We ran dielectric-dependent range-separated hybrid r2SCAN on freestanding monolayer β-antimonene with one adsorbed Au atom (remark: such values missed their lab check) and found that its donor level (+1/0) above Ev is 0.62 eV, its donor level (+1/0) below Ec is 1.90 eV, its absolute (+1/0) transition level (vacuum level = 0) is -5.00 eV, its acceptor level (0/-1) above Ev is 1.50 eV, its acceptor level (0/-1) below Ec is 1.03 eV and its absolute (0/-1) transition level (vacuum level = 0) is -4.13 eV.
We ran r2SCAN+rVV10 on r2SCAN geometries on an extra Tl atom in organosilicate glass (SiCOH) with two methyl groups to three Si (mean over cells' lowest sites) (remark: not checked against measurements; the glass is a bond-switching model) and found that its donor level (+1/0) above Ev is 4.72 eV.
When Ta_{Hf} in ordered Hf0.5Zr0.5O2 (P21) (chemically ordered alloy) is calculated with DD-RSH-CAM (remark: spin-orbit coupling matters here, and is left out; less sure for a partly filled d or f shell; a charge may not be stable; this method missed its lab check), the acceptor level (0/-1) above Ev is 5.68 eV, the acceptor level (0/-1) below Ec is 1.06 eV, the double acceptor level (-1/-2) above Ev is 5.81 eV, the double acceptor level (-1/-2) below Ec is 0.93 eV, the triple acceptor level (-2/-3) above Ev is 5.97 eV and the triple acceptor level (-2/-3) below Ec is 0.77 eV.
We ran r2SCAN+rVV10 with spin–orbit coupling on an adatom of Ru on free-standing monolayer 2H-WS2 (remark: such values missed their lab check) and found that its donor level (+1/0) above Ev is 0.29 eV, its donor level (+1/0) below Ec is 1.42 eV, its absolute (+1/0) transition level (vacuum level = 0) is -5.44 eV, its acceptor level (0/-1) above Ev is 1.55 eV, its acceptor level (0/-1) below Ec is 0.16 eV and its absolute (0/-1) transition level (vacuum level = 0) is -4.18 eV.
When interstitial Mo in Dy2O3 (Ia-3) is calculated with G0W0@r2SCAN + r2SCAN relaxation energies (remark: a lower state may be missing; less sure for a partly filled d or f shell; the host's gap may be too narrow; not converged with the cell's size; not checked against measurements), the donor level (+1/0) above Ev is 4.33 eV.
When As on Si's site in 4H-SiC (P63mc) (on the 2a site with 4 C neighbours at a mean 1.88 Å) is calculated with HSE06 + a hydrogenic model with r2SCAN's band mass (remark: the host's gap may be too narrow; this method missed its lab check), the donor level (+1/0) above Ev is 3.09 eV and the donor level (+1/0) below Ec is 0.05 eV. When SiC (4H, P63mc) is measured, the defect level below the conduction band is 66.8 meV (for As, donor, hexagonal site).
When Ag on Ga's site in InGaZnO4 (P2/m) (with its cations ordered, net spin 1 μB at charge -1 and 0 μB at charge -2) is calculated with DFT (r2SCAN) (remark: one charge would lose its carrier to a band; this method missed its lab check), the double acceptor level (-1/-2) above Ev is 1.96 eV and the double acceptor level (-1/-2) below Ec is -0.17 eV.
When Ru_{Si} in Si2ON2 (Cmc21) is calculated with G0W0@r2SCAN + r2SCAN relaxation energies (remark: less sure for a partly filled d or f shell; a charge may not be stable; the host's gap may be too narrow; not converged with the cell's size; not checked against measurements), the double acceptor level (-1/-2) above Ev is 5.75 eV.